First-principles data

tetragonal Nb4SiCN2 [I4/mmm]
functional: DFT-PBE
remark: doubtful: the cell and its end members may not have kept one structure
formation energy referenced to the P4/mmm phases of Nb2CN and Nb2SiN: 103.9 meV atom⁻¹